Simulation summary

AlCaLa (P6_3/mmc, hexagonal)
functional: r2SCAN
remark: metallic, and in good metals electrons carry most of the heat
ratio of bulk modulus to shear modulus: 1.38
longitudinal wave velocity: 4.54 km/s
speed of sound (transverse waves): 2.76 km/s
mean sound speed: 3.04 km/s
Debye temperature (Θ_D): 291 K
minimum lattice thermal conductivity κ_min: 0.58 W/(m K)

Ti3VZn4 (Pmmm)
functional: r2SCAN
remark: metallic, and in good metals electrons carry most of the heat
ratio of bulk modulus to shear modulus: 1.72
longitudinal wave velocity: 5.67 km/s
speed of sound (transverse waves): 3.25 km/s
mean sound speed: 3.61 km/s
Debye temperature (Θ_D): 436 K
minimum lattice thermal conductivity κ_min: 1.1 W/(m K)

In3Zn3Zr2 (Pmmm, orthorhombic)
functional: r2SCAN
remark: metallic, and in good metals electrons carry most of the heat
ratio of bulk modulus to shear modulus: 1.56
longitudinal wave velocity: 4.81 km/s
speed of sound (transverse waves): 2.82 km/s
mean sound speed: 3.13 km/s
Debye temperature (Θ_D): 349 K
minimum lattice thermal conductivity κ_min: 0.82 W/(m K)

Y5In2Si (Pbam)
functional: r2SCAN
remark: metallic, and in good metals electrons carry most of the heat
ratio of bulk modulus to shear modulus: 1.95
longitudinal wave velocity: 3.99 km/s
speed of sound (transverse waves): 2.21 km/s
mean sound speed: 2.46 km/s
Debye temperature (Θ_D): 242 K
minimum lattice thermal conductivity κ_min: 0.51 W/(m K)